{"compound": "BaCaCuO3", "space_group": "C2/m", "system": "(11-1) surface, Ba termination above O, from the bulk band edges", "method": "r²SCAN", "electron affinity (EA) [eV]": 2.12}